| Crystal | Symmetry | System | Functional | Density of states within about 0.4 eV of the Fermi level [states/eV per atom] |
|---|---|---|---|---|
| Na16Ba6N | Im-3m | neutral Ba interstitial, 46-atom cell | r²SCAN-L | 0.799 |